compound  space group  case  functional  remark  result
amorphous In40O60  -  Ag_i defect  HSE06  this method missed its lab check; a learned potential made the glass; often inside a band  site-to-site standard deviation of the vertical transition level (+2 → +3) relative to the valence band maximum 0.14 eV; site-to-site standard deviation of the vertical transition level (+2 → +1) relative to the valence band maximum 0.21 eV; site-to-site standard deviation of the vertical transition level (+1 → +2) relative to the valence band maximum 0.23 eV
In2Si2O7  C2/m  Si on In's site, in the growth that favours it most  r2SCAN with HSE06 band edges  further charges may be stable  formation energy at the VBM for charge state +1 -0.76 eV